Calculated properties

tantalum trisulfide (TaS₃) (space group C2/m), r²SCAN geometry, b < c < a setting
functional: HSE06 + Boltzmann transport with a constant mean free path
remark: the same calculation in r2SCAN missed its lab check; without dispersion, so weakly bound layers or chains may lie too far apart; the mean Hall coefficient's sign depends on the scattering that is assumed; may not be converged; so anisotropic that a polycrystal's value can lie far from the mean; numerically unsure, as it hardly conducts in one direction
ordinary ⟨R_H⟩ (295 K, B → 0, orientation average): 9.43 ×10⁻¹⁰ m³/C

La₃Cd₂As₆ (space group C2/m), r²SCAN geometry, b < c < a setting
functional: HSE06 + Boltzmann transport with a constant relaxation time
remark: the same calculation in r2SCAN missed its lab check on Hall coefficients for a constant mean free path; the mean Hall coefficient's sign depends on the scattering that is assumed; so anisotropic that a polycrystal's value can lie far from the mean; numerically unsure, as it hardly conducts in one direction
ordinary ⟨R_H⟩ (295 K, B → 0, orientation average): 2.07 ×10⁻¹⁰ m³/C

Mg₃Pt (space group P6₃cm), geometry optimized at the r²SCAN level
functional: r2SCAN + SOC + Boltzmann transport with a constant mean free path
remark: the same calculation in r2SCAN missed its lab check; may not be converged
ordinary R_H at 295 K (H ∥ a, low-field limit, negative if electron-like): 0.467 ×10⁻¹⁰ m³/C
normal Hall coefficient at 295 K in a weak magnetic field parallel to c (negative for n-type conduction): -0.340 ×10⁻¹⁰ m³/C
ordinary ⟨R_H⟩ (295 K, B → 0, orientation average): 0.198 ×10⁻¹⁰ m³/C